Simulation summary

cubic ruthenium monosilicide [Pm-3m] (compressive loading in the [111] direction, uniaxial stress state) was studied in DFT-r2SCAN (remark: past the first instability in r2SCAN), where its volumetric strain (expansion positive) under 24% compressive strain equals -9.4 %, its volumetric strain (expansion positive) under 26% compressive strain equals -9.8 %, its volumetric strain (expansion positive) under 28% compressive strain equals -10.2 % and its volumetric strain (expansion positive) under 30% compressive strain equals -10.4 %.

gaseous NbCl4(OiPr)⁻ (doublet, anion of: tetrachloro(isopropoxo)niobium) was studied in ωB97X-D3(BJ), where its shortest distance from the central niobium atom to a ligand chlorine atom equals 2.356 Å, its longest center-to-ligand Nb–Cl distance equals 2.437 Å, its Nb–O separation equals 1.848 Å, its minimum Cl-Nb-Cl angle equals 89 deg, its largest angle subtended at Nb by two Cl atoms equals 178 deg and its smallest ∠(Cl–Nb–O) equals 89 deg.

Within r2SCAN+rVV10, the ligand transfer F* + AlCl(CH3)2 → CH3* + AlFCl(CH3), which hands CH3 to a top Mg atom (originally bonded to 5 F) on MgF2(110) (1.58 nm² cell) (remark: not checked against measurements; the product has a lower form) is found to have an overall reaction energy, separated reactants to separated products of 2.04 eV and a desorption energy of the product molecule of 2.75 eV.

The band of the antisymmetric deformation of CH3 bonded to Ru and Si (the lower in wavenumber of 2 such; 2 modes per cell) at the reacting site before the step Cl* + SiMe3* → SiMe3Cl (earlier: SiMe3Cl dissociates at its bond to Cl) on Ru(0001) (clean) (1.0 nm² surface cell) was studied in r2SCAN+rVV10 (remark: not checked against measurements), where its infrared intensity I⊥ (per cell, field perpendicular to the surface plane) equals 2.2 km/mol.

α-In₂Se₃-type monolayer AlGaTe₃ (Te-Al-Te-Ga-Te, bottom to top) (the polar form is the one with its fourfold metal below, lowest form kept from a search in a 2×2 cell, on the polar form's lattice, space group P3m1) was studied in r2SCAN+rVV10 (remark: not checked against measurements; the gap closes away from the polar form, so it's sensitive to the k-mesh; the polar form is unstable; only roughly relaxed, and may have returned to the polar or another known form), where its relative energy (polar phase set to zero) equals -346.00 meV per 5-atom cell.

Within HSE06 on r2SCAN+rVV10 geometries, SnS-type Janus monolayer Pb₂STe having Pb–S atoms on the top face and Pb–Te atoms on the bottom face (structural relaxation initialized in a polar state) (remark: not checked against measurements; another form is lower than the polar one) is found to have a 2D in-plane polarization Pin of 179 pC/m, a ΔV (vacuum above minus vacuum below) of 0.265 V and an effective charge per metal atom averaged over the polar displacement of 4.0 e.

Within r2SCAN+rVV10, a C atom (bonded to 3 H and C) of intact adsorbed EtSH on clean β-Si₃N₄(10-10) surface (adsorption density 0.76 nm⁻²) is found to have a carbon–hydrogen bond length of 1.09 Å, a C–C bond length of 1.51 Å and a height relative to the topmost heavy atom of the surface before adsorption of 3.1 Å.

A surface Mg atom (bonded to 5 O, and to F of the adsorbate; 0.1 Å above the adsorbate-free surface's top heavy atom; one of 2 alike) beside intact adsorbed ClF3 on clean (100) surface of MgO (adsorption density 0.71 nm⁻²) was studied in r2SCAN ΔSCF on r2SCAN+rVV10 geometries (remark: its lab check passed, but had no case like this; its calibration, in a metal, may not carry over; at best metastable, as a reacted form is lower), where its Mg 2p3/2 binding energy (referenced to the vacuum level of the adsorbate-free surface, calibrated to one measured line) equals 53.82 eV.

rs-Al₀.₆₇Sc₀.₃₃N with 4.17 cation% Mg and 4.17 cation% Si (unstressed, disorder represented by a single Al₂₈Sc₁₆Si₂Mg₂N₄₈ quasirandom cell) was studied in r2SCAN+rVV10 (remark: not checked against measurements), where its a equals 4.217 Å.

a free-standing (111) film of 6 cation layers cut from monoclinic (P21/c) HfO2 (bare, doped with 1 Si for Hf per 49 Å² cell, dopants in the outermost cation layer) was studied in r2SCAN on r2SCAN+rVV10 geometries (remark: the same calculation in r2SCAN+rVV10 missed its lab check), where its seg. energy vs. mid-slab position (negative = favourable) equals -1.814 eV per Si.

Within DFT-PBEsol, HfO₂ (polar orthorhombic, No. 29) doped with Y and P on 6.25% and 6.25% of the cation sites respectively (unstressed, disorder represented by a single Hf₂₈Y₂P₂O₆₄ quasirandom cell) (remark: not checked against measurements) is found to have an ε∞ (mean) of 4.90.

Within ωB97M-V//ωB97X-D3(BJ), the homogeneous gas reaction in which TiH₃Br and AlH₃ swap ligands to yield TiH₄ and AlH₂Br (remark: not checked against measurements) is found to have a ΔrH(298 K) of 44.3 kJ mol⁻¹, a ΔG of reaction at 100 °C and 1 bar of 45.1 kJ mol⁻¹, a ΔG of reaction at 200 °C and 1 bar of 45.3 kJ mol⁻¹, a ΔG of reaction at 300 °C and 1 bar of 45.5 kJ mol⁻¹ and a ΔG of reaction at 400 °C and 1 bar of 45.6 kJ mol⁻¹.

Within PBEsol ΔSCF on r2SCAN+rVV10 geometries, a surface Co atom (bonded to H and 9 Co, and to P of the adsorbate; 0.1 Å above the adsorbate-free surface's top heavy atom) beside intact adsorbed PH3 on Co(0001) (clean surface) (adsorption density 1.19 nm⁻²) (remark: its lab check passed, but had no case like this; at best metastable, as a reacted form is lower; about the mean of a spin-split line) is found to have a XPS chemical shift of Co 2p3/2 from the substrate component of 0.00 eV.

Ga on Zr's site next to Ti on Zr's site in monoclinic ZrO2 [P21/c] (charge 0, spin 1/2, about C1 symmetry, nucleus: O with 1 Ga at 1.99 Å and 3 Zr at 2.22 to 2.40 Å, 2.59 Å from the atom with the most spin) was studied in DFT-HSE06 (remark: a lower, rearranged state exists), where its ¹⁷O A_iso equals -9.71 MHz, its anisotropic ¹⁷O hyperfine coupling constant b (A∥ = a + 2b) equals -9.11 MHz, its ¹⁷O nuclear quadrupole coupling e²Qq/h equals -2.81 MHz, its quadrupole asymmetry parameter equals 0.52, its Voronoi spin population of the atom equals 0.051 electrons and its s contribution to the site's PAW-sphere spin magnetisation equals 0.002 electrons.

Within r2SCAN molecular dynamics, the recoil ejection of Hf from the surface of amorphous HfO2 with 6.7 OH per nm², then modified (OH replaced by Br: 3.3 per nm²) (kick along the outward normal to the Hf atom, which has 5 Hf-O and 2 Hf-Br bonds to the surface and lies 3.55 Å below the highest atom, 1.19 nm² cell at 0 K, one trajectory after a recoil of 22.43 eV, the departing fragment being the kicked atoms with any ligands that hung on them, less any that have broken away) (remark: may be off, as the trajectory didn't conserve energy well; a learned potential made the glass) is found to have a kinetic energy of the departing fragment along the surface normal at t = 98.22 fs of 5.06 eV, a kinetic energy of the departing fragment along the surface normal at t = 122.08 fs of 3.64 eV, a kinetic energy of the departing fragment along the surface normal at t = 154.51 fs of 1.91 eV, a kinetic energy of the departing fragment along the surface normal at t = 201.05 fs of 0.64 eV, a kinetic energy of the departing fragment along the surface normal at t = 253.46 fs of 0.96 eV and a kinetic energy of the departing fragment along the surface normal at t = 296.09 fs of 1.86 eV.

Within r2SCAN on r2SCAN+rVV10 geometries, a C atom (bonded to 3 F and C; one of 2 alike) of intact adsorbed hexafluoroacetylacetone (enol) on clean (110) surface of In₀.₅Ga₀.₅As (adsorption density 0.69 nm⁻²) (remark: the alloy is an ordered stand-in; less sure, as electrons probably drifted into a level that the hole pulls down) is found to have a C Bader charge (core-hole state, incl. hole charge) of 0.84 e and a gain in QTAIM electron population of the adsorbate due to the core hole (exaggerates the charge transfer) of 0.26.